DFT results

[r²SCAN+rVV10] monolayer AgSbP2Se6 in the CuInP2S6 structure, in a form with no polar shift, on its own relaxed lattice (remark: not checked against measurements; it has no polar well): ΔE relative to the polar state = 0.0 meV per 10-atom cell
[HSE06] alpha-quartz silicon dioxide, V(Si)-S(O) pair, charge +1, spin 1/2, about C1 symmetry, nucleus: O with 1 S at 1.57 Å and 1 Si at 1.66 Å, 1.57 Å from the atom with the most spin (remark: this charge is never the stable one): ¹⁷O isotropic hyperfine coupling constant = -0.97 MHz, A_dip(¹⁷O) (A∥ = A_iso + 2A_dip) = -11.0 MHz, nuclear quadrupole coupling constant of ¹⁷O = -8.98 MHz, electric field gradient asymmetry parameter = 0.33, Voronoi atomic spin population ρ = 0.059 electrons, PAW-sphere p spin population of the atom = 0.039 electrons
[collision-limit rate theory on PBE0-D3(BJ)//ωB97X-D3(BJ)] the gas-phase ligand exchange ScHCl2 + AlH3 → ScH2Cl + AlH2Cl (remark: not checked against measurements; no saddle was found, and the real rate may be far lower; the pair may be trapped as a complex): log10 of an upper limit on the rate constant (cm³ molecule⁻¹ s⁻¹) at 100 °C in the high-pressure limit = -18.0, log10 of an upper limit on the rate constant (cm³ molecule⁻¹ s⁻¹) at 200 °C in the high-pressure limit = -16.0, log10 of an upper limit on the rate constant (cm³ molecule⁻¹ s⁻¹) at 300 °C in the high-pressure limit = -14.7, log10 of an upper limit on the rate constant (cm³ molecule⁻¹ s⁻¹) at 400 °C in the high-pressure limit = -13.7
[RPBE-D3//r²SCAN+rVV10] N2O on the (101) face of fluorinated anatase TiO2 with 5.2 terminal F and 5.2 bridging F per nm², coverage 0.86 per nm², intact (remark: not checked against measurements): Ead (negative values indicate attraction to the surface) = -0.18 eV
[harmonic transition-state theory on RPBE//rev-vdW-DF2] reaction chd* → cyclo[CH2CHCHCHCHCH]* + H* on Ru(0001) precovered with 1.9 (Cp) per nm², 1.59 nm² cell, chd: 1,3-cyclohexadiene (remark: may be too fast, as any rise to the separated fragments isn't counted): log10 of the rate constant of the forward reaction in s⁻¹ at 200 °C = 11.9, log10 of the rate constant of the forward reaction in s⁻¹ at 300 °C = 12.1, log10 of the rate constant of the forward reaction in s⁻¹ at 400 °C = 12.3
[r2SCAN] substitutional Ti at the Al site of the Σ5 (210)[001] symmetric tilt grain boundary in CsCl-type RuAl, one solute atom per 1.19 nm² (remark: not checked against measurements; the host has moments that may be an artifact): change in Griffith work of interfacial separation per solute atom (Rice-Wang, negative if embrittling), solute at the energetically preferred site on either fracture surface = 0.11 eV, solute-induced change in work of separation, with the solute at its most stable site on either fracture surface = 0.01 J/m^2, solute segregation energy to the free surface of RuAl, substitutional bulk reference, most favourable site on either fracture surface (negative favours segregation) = 0.11 eV
[B3LYP-D4/C-PCM] aqueous reaction Si(OH)3-NHSi(NH2)3 + OH⁻ (Si–N scission, SiN_x cluster model), 3 further explicit waters, etchant at 1 mol/L, associative path (remark: this method missed its lab check; ωB97M-V's Si-N barriers are far below those from measured etch rates): increase in Gibbs energy at 25 °C across the pair of points setting the barrier in ωB97M-V = 64.7 kJ/mol
[ωB97M-V/SMD//B3LYP-D4] aqueous-phase scission of the Si–Si bond in SiF3-SiF3 (a molecular model of silicon) by HF, 3 further explicit waters, etchant at 1 mol/L, associative path (remark: this method missed its lab check; the change with temperature is unreliable; rough, as its top isn't a saddle): activation free energy at 80 °C (largest rise from the reactants or any earlier minimum) = 59.6 kJ/mol, log10(k_Eyring/s⁻¹) per bond at 80 °C with 1 mol/L etchant = 4.1
[r²SCAN+rVV10] isolated slab with 5 metal-atom layers built from bulk antipolar Pbca ZrO2 in the (211) orientation, indexed on a 10.1 × 5.3 × 5.1 Å cell, with 4 × (O replaced by 2 F) on each face per 91 Å² cell (remark: the same calculation in HSE06 missed its lab check; the k-mesh can miss a band edge): mean bulk-based ionization potential (IP) of the top and bottom surfaces = 8.28 eV
[r²SCAN on PBEsol geometries] TiSi2 (titanium disilicide) (Fddd), tin atoms randomly occupying silicon lattice sites, 6.2 per 100 lattice sites, or 9% of the Si sites: density of states at the Fermi level = 0.36 states/(eV atom)
[r²SCAN+rVV10] Ge(110), with one H on each top Ge atom, etch step (*Ge)(*GeH)2GeBr + HF(g) → (*Ge)(*GeH)GeBrF + *GeH2 (HF breaking the Ge-Ge chain bond), 1.36 nm² cell: Ge-F distance at the transition state (a bond that the reaction forms) = 2.03 Å, Ge-H distance at the transition state (a bond that the reaction forms) = 1.68 Å, scissile F–H bond length in the transition structure = 1.36 Å, TS bond distance of the Ge–Ge bond cleaved in the reaction = 2.98 Å, lower bound on the imaginary frequency of the transition state = 696 cm-1
[HISS] zinc blende SiGe, point defect Ag(Si), an ordered alloy, net spin 2 μB at charge +1 and 1 μB at charge 0 (remark: the spin is unsure; such values missed their lab check): emission FWHM at 0 K for electron capture in charge state +1 = 0.07 eV, emission bandwidth at 0 K for hole capture by a center of charge 0 = 0.07 eV
[optB88-vdW//rev-vdW-DF2] SiH2I2(ad) → SiHI2(ad) + H(ad) on Co/Si-terminated CoSi(100) precovered with 5.1 × 10¹⁴ I atoms/cm², 1.17 nm² cell (remark: the same calculation in rev-vdW-DF2 missed its lab check on clean surfaces' barriers; the layer rearranges into a higher form than its reference, and a lower one may exist; the search may have missed a lower arrangement of the layer; any barrier to entering the layer is left out): transition-state level on the energy profile, with the gas-phase reactant as zero = 0.09 eV
[r²SCAN+rVV10] Au(111) with a terrace F coverage of 3.4 nm⁻², etch step *AuF + *F → AuF2(g) (the Au is an adatom, and takes F from the terrace), 1.16 nm² cell (remark: not checked against measurements; the open-shell product is less sure): ΔE to the separated products = 2.06 eV, desorption energy of the product molecule = 2.70 eV
[PBEsol at r²SCAN's lattice] cubic yttria, H(i)-Ge(Y) pair, charge +2, C1 symmetry, local vibrational mode: the highest of 3 found about its light atoms, mainly a stretch of O-H (remark: rough, as the stretch pulls hard on its neighbours): vibrational frequency in the harmonic approximation = 3033 cm-1
[HSE06 on r²SCAN geometries] a-In–Ga–Zn–O with cation ratio In:Ga:Zn = 10:1:1, O atom (bonded to 3 In and 1 Ga; 3.68 Å from the defect) at interstitial H (charge -1; as a hydroxyl; nearest metals In at 2.5 Å, In at 2.7 Å, In at 2.8 Å, Ga at 2.8 Å and Ga at 2.9 Å) (remark: such values missed their lab check; a learned potential made the glass; it may ionize in a larger cell; metals trap two of the electrons, and in HSE06 such forms are almost never as stable as charge +1): nuclear quadrupole coupling constant C_Q of ¹⁷O = 3.32 MHz